Simulation summary

LiPd2H (P-3m1), wavelength: 633, thickness: 10 by r²SCAN => smallest principal plasma frequency ħω_p 4.52 eV, R at 633 nm 53 %, −Re(ε)/Im(ε) at a wavelength of 633 nm 0.34, lightness in CIE L*a*b* colour space 76, a* value 3, b* (yellowness/blueness) 1
LiScCu2 (Fm-3m), wavelength: 633, thickness: 10 by GGA-PBE => smallest principal plasma frequency ħω_p 5.77 eV, R at 633 nm 52 %, −Re(ε)/Im(ε) at a wavelength of 633 nm 0.62, lightness in CIE L*a*b* colour space 74, a* value 1, b* (yellowness/blueness) 0.00
Na2LuO2 (R-3m) by r²SCAN+rVV10 => smallest principal plasma frequency ħω_p 0.21 eV, α_sol (flat surface) 52 %, −Re(ε)/Im(ε) at a wavelength of 633 nm 0.00, R at 633 nm 56 %, visible light transmittance of a film 10 nm thick 95 %, reflectivity difference ΔR between polarisations at λ = 633 nm 59 points
Li4AuH3 (R-3m) by r²SCAN => smallest principal plasma frequency ħω_p 0.90 eV, α_sol (flat surface) 55 %, intermediate-to-maximum principal plasma frequency ratio 1
cubic perovskite SrIrO3 (Pm-3m) by r²SCAN => smallest principal plasma frequency ħω_p 2.24 eV, α_sol (flat surface) 65 %, visible light transmittance of a 20 nm thick film 66 %
Sr4Bi3Te (Pm-3m) by r²SCAN => smallest principal plasma frequency ħω_p 2.64 eV, α_sol (flat surface) 64 %, −Re(ε)/Im(ε) at a wavelength of 633 nm 0.00, R at 633 nm 9 %, visible light transmittance of a 10 nm thick film 81 %
Lu3Ni3Pb2 (Cmcm), wavelength: 633, thickness: 10 by r²SCAN+rVV10 => smallest principal plasma frequency ħω_p 1.82 eV, intermediate-to-maximum principal plasma frequency ratio 0.78, R at 633 nm 59 %, −Re(ε)/Im(ε) at a wavelength of 633 nm 0.30, lightness in CIE L*a*b* colour space 79, a* value 1
Ti2CdC MAX phase, wavelength: 800, thickness: 10 by GGA-PBEsol => smallest principal plasma frequency ħω_p 2.16 eV, intermediate-to-maximum principal plasma frequency ratio 1, R at 800 nm 54 %, −Re(ε)/Im(ε) at a wavelength of 800 nm 0.00, lightness in CIE L*a*b* colour space 71, a* value -1